When the etch step (*Si)2(*SiF)SiF + HF(g) → (*Si)2SiF2 + *SiHF (HF breaking the Si-Si dimer bond) on dimer-reconstructed Si(100)-(2×1) surface with each dimer atom capped by one F (1.18 nm² surface cell) is calculated with RPBE//r2SCAN+rVV10 (remark: not checked against measurements), the adsorption energy before reaction (negative if bound) is 0.07 eV and the energy of reaction, separated reactants to product is -0.91 eV. When the reaction O-H* + SiMe3Cl → O-SiMe3* + HCl (first ligand exchange) on amorphous SiO2 with 4.1 OH per nm² (1.45 nm² cell) is calculated with rev-vdW-DF2//r2SCAN+rVV10 (remark: not checked against measurements; one patch of a glass that a learned potential made; the reference surface relaxed to a lower form), the adsorption energy before reaction (negative if bound) is -0.80 eV, the energy of reaction between isolated reactants and isolated products is -0.22 eV, the E_rxn at the most stable site found (separated products vs. separated reactants) is -0.29 eV, the energy change from separated reactants to products still adsorbed on the surface is -0.51 eV and the ΔE_des of the gaseous product is 0.28 eV.